Calculated properties

Within HSE06, BeIn2SiN4 [I-42m, tetragonal] is found to have a m_e* of 0.24 m_0. Ga6Te3SeS2 [Cm, monoclinic] was studied in rVV10, where its m_e* equals 0.26 m_0.